First-principles data

Q: What does SevenNet-0 (machine-learned potential) give for Sc2AlN3 in P-3m1 (+1.2% uniaxial strain parallel to [0001])?
A: The strain-induced change in total energy is 1.633 meV atom⁻¹ and the axial stress under uniaxial loading (tensile positive) is 4.205 GPa.